Q: What does r2SCAN+rVV10 give for Sn_4 cluster on TiN(111) with O at 100% of the next-layer N sites (energetically best arrangement flat on the substrate) (remark: an idealized termination)?
A: The minimum Sn-Sn interatomic distance in the cluster is 3.00 Å, the shortest adsorbate–O(surface) distance is 2.20 Å, the net atomic charge summed over the cluster, Bader method is 1.67 e, the net Hirshfeld spin moment of the cluster is 0.0 μB and the E_adh (vs. isolated cluster at its as-adsorbed geometry, positive if bound) is 3.12 eV.